Fe5Sn(PO4)6 [R3]; r2SCAN+U; distance between the nearest phosphorus and oxygen atoms: 1.51 angstrom; distance between the nearest iron and oxygen atoms: 1.91 angstrom; distance between the nearest tin and oxygen atoms: 1.98 angstrom
CaLa2O2 [I4/mmm]; r2SCAN+rVV10; distance between the nearest lanthanum and oxygen atoms: 2.38 angstrom; shortest Ca–Ca bond length: 4.15 angstrom
Li4Pu3S8 [R-3m]; r2SCAN meta-GGA; distance between the nearest lithium and sulfur atoms: 2.38 angstrom; shortest Li–Li bond length: 2.62 angstrom; distance between the nearest plutonium and sulfur atoms: 2.69 angstrom
K3Ag2PbCl9 [P-3m1]; r2SCAN+rVV10; distance between the nearest silver and chlorine atoms: 2.56 angstrom; distance between the nearest lead and chlorine atoms: 2.67 angstrom; distance between the nearest potassium and chlorine atoms: 3.32 angstrom
ordered Mg2RhGe0.5Si0.5 [P-6m2]; r2SCAN meta-GGA; distance between the nearest rhodium and germanium atoms: 2.43 angstrom; distance between the nearest rhodium and silicon atoms: 2.43 angstrom; distance between the nearest magnesium and rhodium atoms: 2.83 angstrom
VOCl3 [Pnma]; r2SCAN+rVV10; distance between the nearest vanadium and oxygen atoms: 1.56 angstrom; distance between the nearest vanadium and chlorine atoms: 2.13 angstrom
Mg5Zn6Al [Immm]; r2SCAN meta-GGA; distance between the nearest zinc and aluminum atoms: 2.68 angstrom; distance between the nearest magnesium and zinc atoms: 2.77 angstrom
Sr2AgGa5 [Cmcm]; r2SCAN meta-GGA; shortest Ga–Ga bond length: 2.59 angstrom; distance between the nearest silver and gallium atoms: 2.62 angstrom; distance between the nearest strontium and gallium atoms: 3.20 angstrom; distance between the nearest strontium and silver atoms: 3.33 angstrom
Ba2FePdO6 [Fm-3m]; r2SCAN+U; distance between the nearest iron and oxygen atoms: 2.00 angstrom; distance between the nearest palladium and oxygen atoms: 2.01 angstrom; distance between the nearest barium and oxygen atoms: 2.84 angstrom
CaRh3GeSi [P-6m2]; r2SCAN meta-GGA; distance between the nearest rhodium and silicon atoms: 2.41 angstrom; distance between the nearest rhodium and germanium atoms: 2.46 angstrom; distance between the nearest calcium and germanium atoms: 3.25 angstrom
Zr6FePd2 [P-62m]; r2SCAN meta-GGA; distance between the nearest zirconium and iron atoms: 2.52 angstrom; distance between the nearest zirconium and palladium atoms: 2.90 angstrom
Na3CdSbSe4 [P21/c]; r2SCAN+rVV10; distance between the nearest antimony and selenium atoms: 2.52 angstrom; distance between the nearest cadmium and selenium atoms: 2.64 angstrom; distance between the nearest sodium and selenium atoms: 2.92 angstrom
YFe4Zn [F-43m]; r2SCAN meta-GGA; shortest Fe–Fe bond length: 2.50 angstrom; distance between the nearest iron and zinc atoms: 2.94 angstrom; distance between the nearest yttrium and iron atoms: 2.94 angstrom
Ca2Au3Zn [Cm]; r2SCAN meta-GGA; distance between the nearest gold and zinc atoms: 2.57 angstrom; distance between the nearest calcium and gold atoms: 3.06 angstrom
La2Pd5Sn [I4mm]; r2SCAN meta-GGA; distance between the nearest palladium and tin atoms: 2.65 angstrom; distance between the nearest lanthanum and palladium atoms: 3.02 angstrom
Pmnb lithium manganese orthosilicate; r2SCAN+U; distance between the nearest silicon and oxygen atoms: 1.64 angstrom; distance between the nearest lithium and oxygen atoms: 1.93 angstrom; distance between the nearest manganese and oxygen atoms: 2.05 angstrom